When an O atom (bonded to 1 In, 1 Ga and 1 Zn; 2.80 Å from the defect) at an O vacancy holding two H (charge 0; as two H on metals; the missing O was bonded to 1 In, 1 Ga and 2 Zn; nearest metals Ga at 1.9 Å, Zn at 2.2 Å, In at 2.4 Å, Zn at 2.5 Å and Ga at 3.5 Å) in amorphous InGaZnO4 (cooled at 3 K/ps) is calculated with r2SCAN meta-GGA (remark: not checked against measurements; a learned potential made the glass; with the core hole its sign may differ), the initial-state O 1s core-level binding energy shift relative to the O average in the defect-free film is -0.49 eV and the O 1s binding energy shift without final-state effects, relative to the same atom in the absence of the defect is -0.26 eV.
When Si3Ge (P-4m2) with As on 2.08% of the Ge sites (2.5×10²⁰ cm⁻³) (ordered alloy, periodic array of neutral dopants, at the undoped r2SCAN lattice, no spin-orbit coupling) is calculated with r2SCAN meta-GGA (remark: not checked against measurements), the energy of the conduction valley at 0.33 of the way from Γ to Z relative to the band edge (undoped host) is 0.189 eV and the change on doping in the energy of the conduction valley at 0.33 of the way from Γ to Z relative to the band edge is 0.019 eV.
When oxygen displaced off-center from the silicon lattice site in tetragonal MoSi2 in I4/mmm is calculated with RPBE + defect scattering theory (remark: not checked against measurements; only the initial slope, as a whole at.% may add far less; may not be converged with the cell's size), the isotropic average of the dilute-limit defect resistivity per at.% is 111 μΩ cm per at.%.
We ran r²SCAN+rVV10 on the reaction C6H6 → C6H5* + H* (by C-H scission) on bare (111) face of copper (0.88 nm² cell) and found that its Bader partial charge on the reacting C atom in the transition-state structure is -0.26 e and its Bader partial charge on the reacting H atom in the transition-state structure is -0.07 e.
We ran r2SCAN meta-GGA on antipolar orthorhombic (Pbca) Hf0.5Zr0.5O2 doped with 25 cat.% Ge (stress-free, one quasi-random Hf12Zr12Ge8O64 cell) (remark: not checked against measurements; the monoclinic phase is strongly distorted) and found that its energy difference from the monoclinic phase, E − E_monoclinic is 141.8 meV per formula unit.
When Ce-doped polar orthorhombic Hf0.5Zr0.5O2 (Pca2₁) with Ce on 6.25% of cation sites ((111) film at +1% biaxial strain, one quasi-random Hf15Zr15Ce2O64 cell) is calculated with DFT-LDA (remark: not checked against measurements), the calculated band gap Eg (counting any defect levels) is 2.1 eV.
We ran harmonic transition-state theory on RPBE//rev-vdW-DF2 on the reaction MoO2Br2* + BH2* → MoO2Br* + BH2Br* on Mo(111) (remark: only an estimate, as no saddle converged; a reactant or product has no intact minimum) and found that its log10 of the forward reaction rate per site in s⁻¹ at unit coverages and 200 °C is -2.7, its log10 of the forward reaction rate per site in s⁻¹ at unit coverages and 300 °C is 0.0 and its log10 of the forward reaction rate per site in s⁻¹ at unit coverages and 400 °C is 1.9.
We ran DD-r²SCAN on a H_i center in wurtzite AlN (net spin 0 μB at charge +1 and 1 μB at charge 0, in a metastable form at charge +1) (remark: one charge is never the lowest (negative U); such values missed their lab check) and found that its vertical photoionisation energy for electron release from charge state 0 is 5.98 eV and its vertical luminescence energy for valence-band hole capture, initial defect charge 0 is 0.67 eV.
We ran RPBE//rev-vdW-DF2 on loss of one F atom from adsorbed AlClF2 to the surface, forming AlClF* and F*, on Al-terminated RuAl(100) (remark: this method puts whole depositions too far uphill) and found that its surface reaction energy ΔE, each adsorbate in its own cell is 0.70 eV.
We ran r²SCAN+rVV10//rev-vdW-DF2 on C2H2 adsorbed on the O-precovered Al-terminated θ-CuAl2(001) surface (13.7 O atoms/nm²) (1.46 nm² cell) (remark: the same calculation in rev-vdW-DF2 missed its lab check on clean surfaces; the surface itself rearranges; the layer rearranges into a lower form than its reference; an adsorbed state may be short-lived; the layer has a lower arrangement that the search missed; may include a further rebuilding of the surface) and found that its energy of adsorption (negative = exothermic) is -1.78 eV and its change in adsorbate binding energy from the clean surface (positive = weakened, negative = strengthened) is 0.69 eV.
When the Cu_i–Al_Si center in α-quartz SiO2 (charge +1, spin 1/2, about C1 symmetry, nucleus: O with 2 Si at 1.63 to 1.66 Å, 2.4 Å from the atom with the most spin) is calculated with HSE06 hybrid DFT, the isotropic ¹⁷O hyperfine constant A_iso is -9.40 MHz, the A_dip(¹⁷O) (A∥ = A_iso + 2A_dip) is -3.54 MHz, the nuclear quadrupole coupling constant of ¹⁷O is -4.91 MHz, the asymmetry parameter of the electric-field-gradient (EFG) tensor is 0.59, the site spin magnetisation (Voronoi-cell integration) is 0.016 electrons and the site-projected net spin of s character (PAW sphere) is 0.001 electrons.
We ran HSE06-D3(BJ)//r²SCAN+rVV10 on the reaction [CH2O3S]H* + RuO4 → [CH2O3S]ORuO2(OH)* at a full inhibitor layer of methanesulfonic acid (bound by MeSO3H + NH2* → CH3SO3* + NH3; 3.4 per nm²) on a-Si3N4 surface bearing 4.3 NH2 groups and 4.3 NH groups per nm² (1.16 nm² cell) (remark: not checked against measurements; an unconfirmed saddle; its edge-sharing tetrahedra may be unusually reactive; one patch of a glass that a learned potential made; the slab has a lower form) and found that its ETS relative to the separated reactants is 1.07 eV and its activation barrier from the adsorbed state is 1.67 eV.